Calculated properties

With r²SCAN, we obtain for an O atom (bonded to 3 In and 1 Ga; 2.86 Å from the defect) at interstitial H (charge +1; as a hydroxyl; nearest metals In at 2.6 Å, In at 2.6 Å, In at 2.8 Å, Ga at 3.3 Å and In at 3.3 Å) in InGaZnO4 in the amorphous state (remark: such values missed their lab check; a learned potential made the glass) a quadrupole coupling C_Q of ¹⁷O of 4.78 MHz and a field-gradient asymmetry η of 0.48.